Computed values

When an isolated sheet of hafnium zirconium titanium selenide Hf<sub>2</sub>ZrTiSe<sub>8</sub> in C2/m (1L) is calculated with rev-vdW-DF2 (remark: doubtful: it includes the strain energy of another functional's geometry), the E<sub>f</sub> is -1.23 eV per atom.

We ran r2SCAN on SrCa<sub>7</sub>N<sub>4</sub>H<sub>4</sub> in R3m and found that its Debye temperature (elastic) is 506.9 K.

When intermetallic Sc<sub>6</sub>Ru<sub>5</sub> in Immm is calculated with r2SCAN, the Debye temperature (elastic) is 302.1 K.

We ran r2SCAN+D3(BJ) on a neutral Te-on-Hf antisite defect (3-fold site) in Hf<sub>3</sub>S<sub>4</sub>Te<sub>2</sub> in P-3m1 (periodic cell with 36 atoms) and found that its mean outward relaxation of the nearest neighbours around the defect is 0.073 angstrom and its maximum displacement of a host atom from its unrelaxed position is 0.180 angstrom.

We ran PBEsol on the thallium indium iodide Tl<sub>4</sub>InI<sub>5</sub> in Immm and found that its VRH shear modulus G is 7.31 GPa, its modulus of elasticity (Hill average) is 19.33 GPa, its ν (Hill average) is 0.321, its isotropic aggregate V<sub>P</sub> is 2.080 km s⁻¹ and its S-wave velocity of the polycrystalline material is 1.067 km s⁻¹.

We ran HSE06 on Cd substituting for In in InNbO4 in C2/m (1 in 6) (remark: doubtful: it includes the strain energy of another functional's geometry) and found that its substitution energy is 3.99 eV.

We ran LDA on the (100) surface of MoSi2-type Au2Al in I4/mmm (10.0 Å film) (remark: doubtful: it includes the strain energy of another functional's geometry) and found that its surface energy γ is 1.51 J/m^2.

When the (10-10) facet of platinum arsenide PtAs in P6<sub>3</sub>/mmc (film thickness 6.7 Å) is calculated with HSE06 (remark: doubtful: it includes the strain energy of another functional's geometry), the surface energy γ is 0.59 J/m^2.

We ran SevenNet-0 (machine-learned potential) on BiAlB2O6 in C2 and found that its mean atomic volume is 14.7 Å³ per atom.

When the (100) surface of Al2BP3 in Imm2 (7.2 Å film) is calculated with r2SCAN+D3(BJ), the calculated minimum direct band gap is 1.152 eV.

We ran LDA on the molybdenum tungsten oxide MoWO<sub>6</sub> in P4mm and found that its ω<sub>max</sub>(Γ) of the simulation cell is 1039 cm^-1.

We ran LDA on the (110) intermetallic NiBi<sub>2</sub> surface in Pa-3 (film thickness 4.6 Å) (remark: doubtful: it includes the strain energy of another functional's geometry) and found that its surface energy γ is 0.53 J/m^2.